| Compound | Space group | Case | Method | Remark | Result |
|---|---|---|---|---|---|
| splitting of surface-bound SiHF3 into surface-bound SiF3 and one hydrogen adatom on the molybdenum/silicon-terminated (110) face of tetragonal MoSi2 | - | - | rev-vdW-DF2 | it probably has a faster way to split; DFT didn't follow the whole path; an earlier saddle may be higher | Si-H distance in the transition state (breaking bond) 2.87 Å; magnitude of the transition state's imaginary frequency (rigid slab) 72 cm-1; net Bader charge on the adsorbate in the transition state -0.68 e; zero-point correction to the forward barrier -0.05 eV |
| amorphous 4:2:3 indium-gallium-zinc oxide | - | O atom (of those within 4 Å) whose 1s level changes most at an O vacancy holding two H (charge 0) | HSE06 ΔSCF on r2SCAN geometries | not checked against measurements; a learned potential made the glass | core-level O 1s binding-energy shift (relative to its element's mean in the defect-free film, mean over 5 sites) -0.45 eV; core-level O 1s binding-energy shift (relative to its element's mean in the defect-free film, lowest of 5 sites) -0.74 eV; core-level O 1s binding-energy shift (relative to its element's mean in the defect-free film, highest of 5 sites) 0.04 eV; scatter (1σ) of the core-level O 1s binding-energy shift (over 5 sites) 0.35 eV |
| clean (110) surface of NiAl | - | C atom (bonded to F, and to 2 Ni and 2 Al of the surface) of intact adsorbed CF, coverage = 1.08/nm2 | RPBE ΔSCF on r2SCAN+rVV10 geometries | not checked against measurements; at best metastable, as a reacted form is lower | core-level C 1s binding-energy shift (relative to C bonded to 4 H in gaseous CH4, after adding the adsorbate-free surface's work function) -1.73 eV |
| aqueous reaction HCl + [Si(OH)3(OAl(OH)3)]⁻ → Si(OH)4 + [AlCl(OH)3]⁻ | - | 1 mol dm⁻³ in pure water, undissociated forms, no explicit solvent | LC-ωPBE-D3(BJ)/SMD//B3LYP-D4 | checked against only a few measurements | Gibbs energy of reaction at 25 °C -28.0 kJ/mol |
| amorphous WO3 with 4.1 OH/nm² (model of the native oxide on W) | - | reaction Hf(OtBu)4 → Hf(OtBu)3* + OtBu* (Hf(OtBu)4 = tetrakis(tert-butoxo)hafnium), 1.46 nm² periodic slab, gas held at 10 Pa | transition-state theory on rev-vdW-DF2//r2SCAN+rVV10 | this method missed its lab check on sticking probabilities; a higher saddle may lie on the way; one patch of a glass that a learned potential made; with estimated vibrations | log10 of the rate constant of the reaction from the adsorbed state in s⁻¹ (250 °C) 9.6 |
| reactant-complex minimum on the gas-phase potential energy surface for HfCl4 + SiH3NHSiH3 → Hf(N(SiH3)2)Cl3 + HCl | - | singlet; second reactant: a molecular model of an imide bridge; surface modeled: silicon nitride | ωB97X-D3(BJ) | - | Hf-Cl distance (bond that the reaction breaks) 2.36 Å; Hf-Cl Mayer bond order (bond that the reaction breaks) 1.05; H-N distance (bond that the reaction breaks) 1.02 Å; H-N Mayer bond order (bond that the reaction breaks) 0.88; Hf-N distance (bond that the reaction forms) 2.39 Å; Hf-N Mayer bond order (bond that the reaction forms) 0.38 |
| Si36F8O68 model of FSG (SiOF) containing 7 atom % F | - | reaction Si-F + NH3 → Si-NH2 + HF of one molecule with one Si-F bond, at one 1.58 Å bond picked as typical, with the attacked Si bonded to F at 1.58, O at 1.60, O at 1.62 and O at 1.62 Å, and the leaving F to 1 Si, before the molecule comes | r2SCAN+rVV10 | the glass is a bond-switching model | Bader charge of the attacked Si 3.28 e; Bader charge of the leaving F -0.84 e |
| gas-phase dissociative electron attachment e⁻ + SbH2(SiMe3) → SbH(SiMe3) + H⁻ | - | - | B2GP-PLYP-D3(BJ)//ωB97X-D3(BJ) | not checked against measurements | thermochemical threshold energy at 0 K 2.19 eV |
| borosilicate glass with an atomic ratio B:Si = 4:15 (modeled as Si30B8O72) | - | reaction B-O + NH3 → B-NH2 + H-O of one molecule with one B-O bond, avg. over 3 typical bond sites | PBE0-D3(BJ) on r2SCAN+rVV10 geometries | barely checked against measurements; the glass is a bond-switching model; probably about 0.2 eV too low, to judge by coupled cluster on molecules | transition-state energy (relative to the free gas and the empty glass) 0.79 eV |
| AlF3 in its bulk form | R-3c | etch reaction AlF3(s) + 2 THF(g) → AlF3(THF)2(g) | RPBE//r2SCAN+rVV10 | only r2SCAN+rVV10 has a lab check's verdict | overall reaction energy per atom removed 0.40 eV |
| 4H-SiC(0001), with one H on each top Si atom, after adsorbing 6.1 H per nm² | - | removal of one surface atom as CH4(g), 0.98 nm² cell | rev-vdW-DF2//r2SCAN+rVV10 | not checked against measurements; a rebuilt layer, which a real surface needn't reach; an upper bound; on the hexagonally stacked one of this polytype's two terraces | removal energy (at the easiest site found, with any ligands taken from the surface) 2.98 eV |
| Zr(NMe2)4 adsorbed on TiN(111), with a full layer of O in the places of the next N, and H on one O in three | - | coverage 0.62 per nm², intact | vdW-DF2 | not checked against measurements; an idealized termination; at best metastable, as a reacted form is lower in r2SCAN+rVV10 | adsorption energy (negative if bound) -1.04 eV |
| Si(001) 2x1 (rest of the surface covered with Cl) | - | reaction Si3H8(g) → Si2H5* + SiH3* (dissociative adsorption) at the two atoms of one dimer (bare Si and bare Si), A_cell = 2.36 nm² | HSE06-D3(BJ)//r2SCAN+rVV10 | r2SCAN+rVV10 missed its lab check on barriers | activation barrier (from the adsorbed state) 0.32 eV; transition-state energy (relative to the separated reactants) -0.63 eV; reverse barrier 2.35 eV; overall barrier (largest rise from any state to a later one) 0.32 eV |
| hydroxylated monoclinic ZrO2(-111), with 4.5 bridging OH per nm² | - | Mo(CO)6 adsorbed, 1.33 nm² cell | rev-vdW-DF2//r2SCAN+rVV10 | not checked against measurements | molecular adsorption energy (negative if bound) -0.51 eV |
| A-La2O3 | - | vacant O site, O sublattice position coordinated by 4 La atoms, mean separation 2.39 Å, total spin magnetization 0 μB (charge state +2), 1 μB (charge state +1), metastable state of the +1 defect | HISS + one-dimensional multiphonon theory with HSE06 coupling | from an extrapolated curve; other routes probably dominate; such values missed their lab check badly, and real capture can be far faster | direct multiphonon capture cross-section at 300 K (electron capture at charge +2) 6.6e-17 cm² |
| structural model 3 of SiO2 on (001)-oriented Si | - | O atom (bonded to 2 Si at 1.61 to 1.64 Å with an angle of 166°; 1.6 Å from the defect's centre; 0.3 Å into the amorphous SiO2 from the interface) at a Si dangling bond (backed by two Si and one O) (charge 0; spin moment 1 μB; 0.8 Å into the Si from the interface) in a stack | PBEsol ΔSCF on HSE06 geometries | atoms' shifts narrowly missed their lab check; one small model of the interface; the mean of any spin-split line | core-level O 1s binding-energy shift (relative to the mean line inside the amorphous SiO2 without the defect) -1.03 eV |